Simulation summary

DFT (r2SCAN) gives MgNaCl3 in R-3, rhombohedral a hole self-trapping energy of 1.10 eV and a depth of the self-trapped hole's level of 3.17 eV.
r²SCAN+D4 predicts that ThBi2O4Se in P4/mmm, tetragonal has a volume of 17.1 Å³/atom.
DFT (r2SCAN) predicts that Ir2Nb in Immm, orthorhombic has a formation energy of -0.44 eV/atom.
VASP (HSE06 single points, Freysoldt) gives a single Sn dopant in HfO2 at a relative chemical potential Δμ(O) of −4 eV (remark: Fermi level 2 eV below the conduction edge) a formation energy of 2.61 eV.
DFT (r2SCAN) gives a hydrogen interstitial defect (H_i) in Ir3Tb2Si5 in Ibam, orthorhombic (remark: 4f moments left out) a binding energy of one added H atom of -0.43 eV, a volume that one added H atom takes up of 2.8 Å³ and a change of the cell's net moment with one H atom added of 0.00 μB.
DFT (r2SCAN) predicts that TiIn4Ge3O14 in P21, monoclinic has a formation energy of -2.02 eV/atom.
DFT (PBE) gives Os2LaP2 in I4/mmm, tetragonal a density of 10.66 g/cm³, a cohesive energy of 6.38 eV/atom and a states at Fermi level of 0.59 per eV per atom.
DFT (r2SCAN) predicts that L21 SnPd2Y has a density of 9.07 g/cm³, an energy above competing phases of 27 meV/atom, a cohesive energy of 4.78 eV/atom and a states at Fermi level of 0.46 per eV per atom.
DFT (r2SCAN) gives Zn5Cu2Pt13 in P2/m, monoclinic a formation energy of -0.38 eV/atom.
HSE06, with the vacuum from r²SCAN gives the (101) facet of Zn2GeS4 in I-42m, tetragonal an ionisation energy by HSE06 of 7.12 eV and an electron affinity by HSE06 of 3.50 eV.
diode avalanche simulation with ionisation coefficients from HSE06-matched PBE bands and PBE phonons gives a 1.1-µm-thick AlAs layer doped at 1 × 10¹⁵ cm⁻³ a breakdown voltage of 51.2 V.
r²SCAN+rVV10 predicts that the (110) facet of AuCuCs2S2 in C2/m, monoclinic has a surface energy of 0.24 J/m2.
r²SCAN+rVV10 predicts that the (011) surface of ZrPt in Pmma has a surface energy of 1.92 J/m2.
DFT (r2SCAN) gives BiPd2Lu5 in I4/mcm, tetragonal a volume of 24.3 Å³/atom.
Our DFT code (r²SCAN) gives ⅔ OH + ⅓ F on diamond (111) at +1% strain an ionisation potential of 6.10 eV and an electron affinity of 1.79 eV.
DFT (PBE) predicts that In2Ir in Fm-3m, cubic has a computed band gap of 0.00 eV.
VASP (PBEsol) predicts that ZnO:Li (N_Li = 10^18.3 cm⁻³, T_growth = 700 °C, anion share = 1) (remark: an upper limit) has a log10 of the compensating charge per cm³ of 12.
DFT (r2SCAN) gives a helium interstitial defect (He_i) in PtZrGe in F-43m, cubic a binding energy of one added He atom of -1.05 eV, a volume that one added He atom takes up of 2.6 Å³ and a change of the cell's net moment with one He atom added of 0.00 μB.
r²SCAN+rVV10 predicts that InCd2LiTe4 in I-42m, tetragonal has a density of 5.30 g/cm³ and a cohesive energy of 2.75 eV/atom.
DFT (r2SCAN) predicts that interstitial H in Mo5SiB2 in I4/mcm has a binding energy of one added H atom of -0.07 eV, a volume that one added H atom takes up of 2.0 Å³ and a change of the cell's net moment with one H atom added of 0.00 μB.
hybrid DFT (HSE06) predicts that Bi2PbO6 in P-31m, trigonal has a computed band gap of 1.25 eV. Experimentally, it has an optical gap of 1.92 eV (PbSb2O6 type, diffuse reflectance).
learned potential, on a structure that it relaxed and DFT didn't gives the (0001) facet of Pd4As3Te2 in R3m, rhombohedral an adsorption energy of OH by a learned potential, which relaxed the structure of 1.25 eV.
r²SCAN+rVV10 gives Al2TeSe2 in Cmc21 a volume of 27.3 Å³/atom.
DFT (r2SCAN) gives a neutral missing zinc atom (VZn) in Zn6S5 in I-4m2, tetragonal (in the zinc-rich limit) a formation energy of 1.32 eV.
HSE06 with spin-orbit coupling predicts that LiAuF6 in R-3 has an excess of the least direct gap over the band gap by HSE06 with spin-orbit coupling of 0.01 eV and a narrowing of HSE06's band gap by spin-orbit coupling of -0.01 eV.
r²SCAN+rVV10 predicts that the (100) facet of Ga2CdSe2S2 in P21, monoclinic has a semilocal ionisation energy of 7.00 eV and a semilocal electron affinity of 4.65 eV.
r²SCAN+rVV10 gives AgI in Fm-3m, cubic a computed band gap of 1.09 eV. In experiments on AgI (phase not stated), the band gap is 2.8 eV (direct).
VASP (PBEsol) gives the AuIn2 (C1) phase at In richness 0.7 a share of {100} facets of 13.6 %, a mean work function of 4.18 eV, a spread of the work function of 17 meV and a mean surface stress of 0.679 N/m.
DFT (r2SCAN) predicts that a hydrogen interstitial defect (H_i) in InNiLa in P-62m, hexagonal has a binding energy of one added H atom of 0.57 eV, a volume that one added H atom takes up of 3.9 Å³ and a change of the cell's net moment with one H atom added of 0.00 μB.
r²SCAN+rVV10 predicts that the (100) facet of antiperovskite InSc3B has a surface energy of 1.38 J/m2.
r²SCAN+rVV10 predicts that the (121) facet of Au2La in Imma, orthorhombic has a work function of 3.33 eV.
PBE electron-phonon scattering with PBE bands corrected to HSE06, in an energy-diffusion equation predicts that a 10 µm thick 4H-C drift layer doped at 2 × 10¹⁵ cm⁻³ has an electrons' drift velocity at breakdown of 1.34 10⁷ cm/s.